First-principles data

binary-encounter-Bethe (BEB) theory on Hartree-Fock orbitals with an ωB97M-V threshold gives gaseous AlHI (name: hydridoiodoaluminium) (remark: not checked against measurements) a total electron-impact ionization cross section at 8 eV of 0.0287 Å², a total electron-impact ionization cross section at 10 eV of 0.444 Å², a total electron-impact ionization cross section at 12 eV of 1.46 Å², a total electron-impact ionization cross section at 15 eV of 3.36 Å², a total electron-impact ionization cross section at 20 eV of 5.89 Å² and a total electron-impact ionization cross section at 30 eV of 8.41 Å². binary-encounter-Bethe (BEB) theory on Hartree-Fock orbitals with an ωB97M-V threshold predicts that gaseous Mo(CO)3(PH3) (name: tricarbonyl(phosphine)molybdenum) (remark: not checked against measurements; Hartree-Fock's electronic state may differ from DFT's) has a total electron-impact ionization cross section at 8 eV of 0.0769 Å², a total electron-impact ionization cross section at 10 eV of 1.03 Å², a total electron-impact ionization cross section at 12 eV of 2.06 Å², a total electron-impact ionization cross section at 15 eV of 3.55 Å², a total electron-impact ionization cross section at 20 eV of 6.91 Å² and a total electron-impact ionization cross section at 30 eV of 12.4 Å². binary-encounter-Bethe (BEB) theory on Hartree-Fock orbitals with an ωB97M-V threshold gives gaseous Mo(OMe)4 (name: tetramethoxomolybdenum) (remark: not checked against measurements; its ionization threshold is unsure; Hartree-Fock's electronic state may differ from DFT's; a ground state's spin is unsure) a total electron-impact ionization cross section at 8 eV of 0.265 Å², a total electron-impact ionization cross section at 10 eV of 0.694 Å², a total electron-impact ionization cross section at 12 eV of 1.08 Å², a total electron-impact ionization cross section at 15 eV of 2.75 Å², a total electron-impact ionization cross section at 20 eV of 6.66 Å² and a total electron-impact ionization cross section at 30 eV of 13.5 Å². binary-encounter-Bethe (BEB) theory on Hartree-Fock orbitals with an ωB97M-V threshold predicts that gaseous MoO(NH2) (name: amidooxomolybdenum) (remark: not checked against measurements; Hartree-Fock's electronic state may differ from DFT's) has a total electron-impact ionization cross section at 8 eV of 0.0425 Å², a total electron-impact ionization cross section at 10 eV of 0.319 Å², a total electron-impact ionization cross section at 12 eV of 0.716 Å², a total electron-impact ionization cross section at 15 eV of 1.61 Å², a total electron-impact ionization cross section at 20 eV of 3.40 Å² and a total electron-impact ionization cross section at 30 eV of 5.88 Å².